Calculated properties

Crystal  Space group  Method  Remark  CBM effective mass [m₀]
vacancy-ordered double perovskite cesium hexabromopalladate  -  r2SCAN  -  0.61
tetragonal CdGaAlSe4  I-4, No. 82  r2SCAN  -  0.19
orthorhombic Cu3NbSe2S2  Cmm2, No. 35  rSCAN  doubtful  1.10
rhombohedral CuAlC2O6  R-3, No. 148  BLYP  -  1.35
tetragonal SrBaF4  P4/mmm, No. 123  PBEsol  -  0.53
tetragonal HfZrSiGeO8  I-4m2, No. 119  PBEsol  -  1.41
rhombohedral Ga5P3As2  R3m, No. 160  LDA  -  0.05
tetragonal potassium tetrafluoroindate (KInF4)  I-4m2, No. 119  SCAN  -  0.71